{"compound": "Li2Sc3P3S", "space_group": "P4/mmm, tetragonal", "method": "r²SCAN", "volume [Å3/atom]": 17}
{"compound": "Cs3(CN)2Cl", "space_group": "P-3m1, trigonal", "method": "r²SCAN", "calculated band-gap energy [eV]": 5.2}
{"compound": "Sc2MoO5", "space_group": "P4_2/m, tetragonal", "method": "r²SCAN", "density [g/cm3]": 4.77, "decomposition energy (negative if stable) [meV atom⁻¹]": 83, "cohesive energy of the solid [eV/atom]": 6.60}
{"compound": "Zr4O", "space_group": "Cmce, orthorhombic", "system": "(041) surface", "method": "r²SCAN", "vacuum work function [eV]": 3.8}
{"compound": "Cu3P", "space_group": "P63cm", "system": "(11-20) surface", "method": "r2SCAN+rVV10", "surface formation energy [J m⁻²]": 1.1}
{"compound": "MnCoNi2Al2", "space_group": "P4/mmm, tetragonal", "method": "r²SCAN", "formation energy per atom [eV/atom]": -0.5}
{"compound": "NaLiS", "space_group": "Pnma, orthorhombic", "method": "r2SCAN+rVV10", "density [g/cm3]": 2.04, "decomposition energy (negative if stable) [meV atom⁻¹]": -15, "cohesive energy of the solid [eV/atom]": 3.35}
{"compound": "Mn2Au2O5", "space_group": "P-3m1, trigonal", "method": "r2SCAN+U", "remark": "the magnetic order is undecided", "site magnetic moment (max.) [μ_B]": 2.87, "spontaneous magnetization [T]": 0.16, "abs((N_↑ − N_↓)/(N_↑ + N_↓)) at E_F [%]": 23, "E(lowest non-FM order) − E(FM) [meV per magnetic atom]": -3}
{"compound": "VPdGe", "space_group": "I-4m2, tetragonal", "method": "r²SCAN", "density [g/cm3]": 7.47, "decomposition energy (negative if stable) [meV atom⁻¹]": 277, "cohesive energy of the solid [eV/atom]": 4.41, "electronic DOS g(E_F) [per eV per atom]": 0.55}
{"compound": "Ag2TaSbO6", "space_group": "R-3, rhombohedral", "method": "r2SCAN+rVV10", "net magnetic moment μ [Bohr magnetons per atom]": 0.0}
{"compound": "NaZnP", "space_group": "P6_3/mmc, hexagonal", "method": "r²SCAN", "relative total energy ΔE of the half-Heusler structure [meV atom⁻¹]": 192}
{"compound": "SrMo2SnAs6", "space_group": "P1, triclinic", "method": "r²SCAN", "net magnetic moment μ [Bohr magnetons per atom]": 0.0}
{"compound": "SrNiC", "space_group": "C2/m", "method": "r²SCAN", "density [g/cm3]": 4.75, "decomposition energy (negative if stable) [meV atom⁻¹]": 48, "cohesive energy of the solid [eV/atom]": 4.80, "electronic DOS g(E_F) [per eV per atom]": 0.33}
{"compound": "KMoO2", "space_group": "R-3m, rhombohedral", "method": "r2SCAN+U", "density [g/cm3]": 5.03}
{"compound": "ScZrN", "space_group": "Imma, orthorhombic", "method": "r²SCAN", "formation energy per atom [eV/atom]": -1.4}
{"compound": "AsP", "space_group": "P2_13, cubic", "method": "r²SCAN", "formation energy per atom [eV/atom]": 0.1}
{"compound": "Ga2V4S7", "space_group": "C2/m", "method": "r²SCAN", "rigidity modulus [GPa]": 22, "Young's modulus (Y) [GPa]": 56}
{"compound": "Be4In3AlB4S16", "space_group": "P-4, tetragonal", "method": "r²SCAN", "net magnetic moment μ [Bohr magnetons per atom]": 0.0}
{"compound": "Sc2TaS5", "space_group": "P-1, triclinic", "method": "r2SCAN+rVV10", "formation energy per atom [eV/atom]": -1.8}
{"compound": "AgMn2AlTe4", "space_group": "I-42m", "system": "(101) surface", "method": "r2SCAN+rVV10", "surface formation energy [J m⁻²]": 0.5}
{"compound": "HgNiO3", "space_group": "R-3c, rhombohedral", "method": "r²SCAN", "formation energy per atom [eV/atom]": -0.5}
{"compound": "PdAl2O4", "space_group": "C2/m", "method": "r²SCAN", "density [g/cm3]": 5.23, "decomposition energy (negative if stable) [meV atom⁻¹]": 51, "cohesive energy of the solid [eV/atom]": 5.72}
{"compound": "Ca3Co3Fe2O12", "space_group": "Ia-3d, cubic", "system": "(110) surface", "method": "r2SCAN+U", "surface formation energy [J m⁻²]": 1.1}
{"compound": "Bi2O3", "space_group": "P3, trigonal", "method": "r²SCAN", "density [g/cm3]": 7.56, "decomposition energy (negative if stable) [meV atom⁻¹]": 132, "cohesive energy of the solid [eV/atom]": 3.77, "expt.": "Bi2O3 (P21/c): cohesive energy 3.61 eV per atom (heats of formation); Bi2O3 (α, P21/c): density 9.39 g/cm³"}